According to r2SCAN, VFeB (space group P-62m) has a shortest Fe–B distance of 2.07 Å and a shortest V–B distance of 2.29 Å. According to r2SCAN, RhIr5 (space group Cmmm) has a Vzz at the Rh nucleus of -0.03 ×10²¹ V/m².